DFT results

## TiSi₂ (titanium disilicide) (No. 70), random distribution of Nb on the Ti sublattice, 36% of Ti sites, equivalent to 11.9 per 100 total lattice sites
PBEsol results
typical spacing from one niobium atom to the closest other niobium atom: 3.21 Å
typical dNN(Nb→Ti): 3.19 Å
typical dNN(Nb→Si): 2.57 Å
typical spacing from one titanium atom to the closest other titanium atom: 3.19 Å
typical dNN(Ti→Si): 2.54 Å
typical spacing from one silicon atom to the closest other silicon atom: 2.51 Å